| Crystal | Symmetry | System | Method | Remark | Result |
|---|---|---|---|---|---|
| CaPd<sub>2</sub>SiAs | I4mm, no. 107 | - | DFT (PBEsol) | - | phonon-limited resistivity at 300 K 27.4 μΩ cm |
| YTiO | P4/nmm, no. 129 | - | MACE-MPA-0 (machine-learned potential) | - | volume 15.7 Å³/atom |
| HfSe2 | R-3m | +3% biaxial strain in the (0001) plane | SCAN+rVV10 | - | energy relative to the unstrained cell 19.35 meV/atom; mean in-plane stress, positive in tension 3.942 GPa |
| Zr3Nb2TiN6 | P3m1 | - | MACE-MPA-0 (machine-learned potential) | without LO-TO splitting | top optical phonon 622 cm-1 |